First-principles data

At the r2SCAN level, tetragonal LaOsGe<sub>3</sub> in I4mm shows a volume of 20.2 Å³ per atom.